| crystal | symmetry | case | theory | remark | result |
|---|---|---|---|---|---|
| amorphous HfO2 with 6.7 F per nm² | - | C atom (bonded to 3 H and Al; C-Al 1.99 Å) of intact adsorbed AlMe3, coverage 0.84 per nm² | r2SCAN+rVV10 | one small patch, and a learned potential made the glass; the surface is metastable, as it has a lower form | bond length C-H 1.10 Å; height above the adsorbate-free surface's top heavy atom -0.7 Å |
| α-quartz SiO₂ | - | C–K defect pair (C(O)–Kᵢ), charge-state-specific ground-state geometry | DD-r2SCAN | the supercell may bias an open shell's anisotropy; depends on the cell's size; not checked against measurements | slope of the formation energy with tensile biaxial strain in the (001) plane (charge +1, Fermi level at the valence band top) -192 meV/%; slope of the formation energy with tensile strain under uniaxial stress along [100] (charge +1, Fermi level at the valence band top, minimum over orientations) -125 meV/%; slope of the formation energy with tensile strain under uniaxial stress along [100] (charge +1, Fermi level at the valence band top, maximum over orientations) -57 meV/% |
| antipolar orthorhombic (Pbca) Hf₀.₅Zr₀.₅O₂ co-doped with 6.25 cat.% Sc and 3.12 cat.% W | - | stress-free, Zr₁₅Hf₁₄Sc₂WO₆₄ SQS supercell, one configuration | HSE06 on r2SCAN+rVV10 geometries | not checked against measurements | energy relative to the polar Pca21 phase -7.0 meV per formula unit |
| Cu | Fm-3m | ordered alloy with Sb on 1 of 16 Cu sites, neutral Cu15Sb cell of symmetry Im-3m, in tension along [110], other stresses relaxed | r2SCAN | - | true tensile stress (at 8.8% tensile strain) 3.86 GPa; true tensile stress (at 10% tensile strain) 3.28 GPa |
| c-BN:Si (F-43m) with Si_N on 6.25% of N sites, 5.3×10²¹ cm⁻³ | - | neutral dopants in a periodic supercell, lattice constants fixed at the undoped r2SCAN values, -43m site symmetry, without SOC | r2SCAN | not checked against measurements; another form is close in energy, and other methods may prefer it; its carriers are neither clearly free nor bound | shift on doping of the lowest level into which the conduction band edge splits (minority spin) 0.049 eV; spectral weight of the lowest level into which the conduction band edge splits (minority spin) 66 %; shift on doping of the second-lowest level into which the conduction band edge splits (minority spin) 0.121 eV; spectral weight of the second-lowest level into which the conduction band edge splits (minority spin) 29 % |
| Ge(100)-(2×1):H with one H on each dimer atom | - | etch step (*Ge)2(*GeH)GeF + F(g) → (*Ge)(*GeH)GeF2 + *Ge• (F• breaking the Ge-Ge back bond), 1.28 nm² surface cell | HSE06-D3(BJ)//r2SCAN+rVV10 | this method missed its lab check on barriers; a barrierless path may exist; a lower path may exist; its electronic state is in doubt; semilocal DFT tends to lower or remove radicals' barriers; the etchant has already bound at the start; the saddle may be that of another motion | activation barrier (from the start of the path) 0.13 eV; transition-state energy (relative to the separated reactants) -2.42 eV |
| 6-cation-layer brookite TiO₂(010) slab in vacuum | - | 5 adsorbed H₂O per face per 47 Å² surface unit cell, indices based on a 9.2 × 5.4 × 5.1 Å unit cell | LDA on r2SCAN+rVV10 geometries | the same calculation in r2SCAN+rVV10 missed its lab check | surface energy (mean of both faces, relative to the crystal and free H2O at 0 K) -1.11 J/m2; energy change from the bare film (per H2O taken up, negative if favorable) -1.347 eV |
| the reaction Hf(CH3O)(MeCp)2N* → Hf(MeCp)2N* + CH3O* on Hf/N-terminated HfN(100) | - | - | r2SCAN+rVV10//rev-vdW-DF2 | this method puts whole depositions too far uphill; an adsorbate's ring lies on the surface, and has nearly left its metal | reaction energy (each species adsorbed separately) 0.05 eV |
| complex of one oxygen vacancy and 2 hydrogen atoms near the interface of orthorhombic-phase Hf₀.₅Zr₀.₅O₂(100) on amorphous SiO₂ | - | within non-crystalline SiO₂, 5.7 Å from interface no. 1 | r2SCAN | one site in one model; includes a wider rearrangement of the stack; not checked against measurements | passivation reaction energy (negative if exothermic) exchanging atoms with H2 molecules (Fermi level at mid-gap of orthorhombic Hf0.5Zr0.5O2) -1.81 eV |
| gas-phase ion-pair formation e⁻ + SnH2(NMe2) → SnH2⁻ + NMe2⁺ (rearranged) + e⁻ | - | - | B2GP-PLYP-D3(BJ)//ωB97X-D3(BJ) | not checked against measurements | thermochemical threshold energy at 0 K 6.25 eV |
| gas-phase dissociative electron attachment e⁻ + Hf(GeH3)(NMe2)3 → Hf(GeH3)(NMe2)2 + NMe2⁻ | - | - | PBE0-D3(BJ)//ωB97X-D3(BJ) | not checked against measurements | thermochemical threshold energy at 0 K 3.83 eV |
| bare Ni(111) surface | - | ordered monolayer of the thiol C18H38S (R-SH → RS* + ½ H2, R = octadecyl), grafting density 5.5 molecules/nm², 2 per simulation cell | rev-vdW-DF2 | this kind of calculation missed its lab check | monolayer thickness (from the uncoated surface's top atom to the molecules', not counting H) 23.3 Å |